First-principles data

formula & system & method & remark & result \\
\hline
amorphous In-Ga-O with In:Ga = 1:1 & Ga atom (bonded to 5 O at 1.90 to 1.99 Å), non-defective cell, melt-quench realization 7 & r2SCAN with semicore states & such values missed their lab check; a learned potential made the glass & ⁷¹Ga QCC (C_Q) 21.2 MHz \\
amorphous Ga-Zn-O with Ga:Zn = 5:1 & Ga atom (bonded to 4 O; 2.52 Å from the defect) at interstitial H (charge -1; as a hydroxyl; nearest metals Ga at 2.4 Å, Ga at 2.5 Å, Ga at 2.5 Å, Ga at 2.6 Å and Zn at 2.6 Å) & HSE06 on r2SCAN geometries & such values missed their lab check; a learned potential made the glass; metals trap two of the electrons; includes a lasting rearrangement of the glass & ⁷¹Ga QCC (C_Q) 17.6 MHz \\
a-InGaZnO (In:Ga:Zn = 1:4:1) & Ga atom (with a share of the trapped electrons; neighbours O at 1.88, 1.95 and 1.97 Å; nearest metal In at 2.91 Å; 1.35 Å from the defect) at an O vacancy with one H 2.6 Å away (charge -1; as H on metal; the missing O was bonded to 1 In and 2 Ga; the metals nearest to the vacant site are Ga at 1.4 Å, In at 1.9 Å, Ga at 2.1 Å, Zn at 3.1 Å and Ga at 3.4 Å) & DFT-r2SCAN & such values missed their lab check; a learned potential made the glass; metals trap two of the electrons, and in HSE06 such forms are almost never as stable as charge +1 & ⁷¹Ga QCC (C_Q) -21.1 MHz; η (EFG) 0.48 \\
amorphous In-Ga-Zn oxide (In:Ga:Zn = 2:3:1) & Ga atom (bonded to 4 O; 3.89 Å from the defect) at an O vacancy holding one H (charge +1; as H on metal; the missing O was bonded to 2 In and 1 Ga; nearest metals Ga at 1.9 Å, In at 1.9 Å, In at 2.5 Å, Ga at 2.9 Å and Zn at 3.0 Å) & LAK on r2SCAN geometries & such values missed their lab check; a learned potential made the glass & ⁷¹Ga QCC (C_Q) -10.2 MHz \\
amorphous In-Ga-O with In:Ga = 1:5 & Ga atom (bonded to 4 O; 3.19 Å from the defect) at an O vacancy holding one H (charge -1; as H on metal; the missing O was bonded to 4 Ga; nearest metals Ga at 1.4 Å, Ga at 1.8 Å, Ga at 2.3 Å, Ga at 2.5 Å and Ga at 3.3 Å) & LAK on r2SCAN geometries & such values missed their lab check; a learned potential made the glass; it may ionize in a larger cell; metals trap two of the electrons, and in HSE06 such forms are almost never as stable as charge +1 & ⁷¹Ga QCC (C_Q) 20.8 MHz \\
a-InGaZnO (In:Ga:Zn = 3:1:1) & Ga atom (bonded to 4 O; 2.70 Å from the defect) at interstitial H (charge -1; as a hydroxyl; nearest metals Zn at 2.5 Å, Ga at 2.7 Å, In at 2.7 Å, Zn at 2.7 Å and In at 2.9 Å) & HSE06 on r2SCAN geometries & such values missed their lab check; a learned potential made the glass; it may ionize in a larger cell; metals trap two of the electrons, and in HSE06 such forms are almost never as stable as charge +1; the sign means little, as η is near 1 & ⁷¹Ga QCC (C_Q) -12.0 MHz \\
amorphous In-Ga-O with In:Ga = 1:2 & Ga atom (bonded to 4 O at 1.82 to 1.90 Å), non-defective cell, melt-quench realization 3 & r2SCAN with semicore states & such values missed their lab check; a learned potential made the glass & ⁷¹Ga QCC (C_Q) 12.1 MHz \\
non-crystalline InGaZnO$_{4}$ & Ga atom (with a share of the trapped electrons; neighbours O at 1.83, 1.86 and 1.87 Å; nearest metal In at 2.75 Å; 1.43 Å from the defect) at an O vacancy with one H 4.0 Å away (charge -1; as H on metal; the missing O was bonded to 1 In, 1 Ga and 1 Zn; the metals nearest to the vacant site are Ga at 1.4 Å, In at 1.7 Å, Zn at 2.2 Å, Zn at 3.3 Å and In at 3.5 Å) & DFT-r2SCAN & such values missed their lab check; a learned potential made the glass; metals trap two of the electrons, and in HSE06 such forms are almost never as stable as charge +1 & ⁷¹Ga QCC (C_Q) -11.9 MHz; η (EFG) 0.41 \\
amorphous Ga2O3 & Ga atom (bonded to 4 O and 1 H; to 4 O without the defect; 1.97 Å from the defect) at an O vacancy holding one H (charge -1; as H on metal; the missing O was bonded to 3 Ga; nearest metals Ga at 2.0 Å, Ga at 2.0 Å, Ga at 2.6 Å, Ga at 2.7 Å and Ga at 3.0 Å) & HSE06 on r2SCAN geometries & such values missed their lab check; a learned potential made the glass; metals trap two of the electrons & ⁷¹Ga QCC (C_Q) 32.1 MHz \\
amorphous In-Ga-O with In:Ga = 2:1 & Ga atom (bonded to 4 O at 1.83 to 1.86 Å), non-defective cell, melt-quench realization 7 & r2SCAN with semicore states & such values missed their lab check; a learned potential made the glass & ⁷¹Ga QCC (C_Q) -22.2 MHz \\
amorphous Ga-Zn-O with Ga:Zn = 1:1 & Ga atom (bonded to 4 O; 3.03 Å from the defect) at interstitial H (charge -1; as a hydroxyl; nearest metals Zn at 2.2 Å, Ga at 2.5 Å, Zn at 2.5 Å, Zn at 2.7 Å and Ga at 3.0 Å) & HSE06 on r2SCAN geometries & such values missed their lab check; a learned potential made the glass; metals trap two of the electrons; the sign means little, as η is near 1 & ⁷¹Ga QCC (C_Q) 15.2 MHz \\
amorphous In-Ga-Zn oxide (In:Ga:Zn = 3:2:1) & Ga atom (bonded to 5 O at 1.86 to 2.20 Å), defect-free, quenched sample 8 & r2SCAN with semicore states & such values missed their lab check; a learned potential made the glass; the sign means little, as η is near 1 & ⁷¹Ga QCC (C_Q) -4.2 MHz \\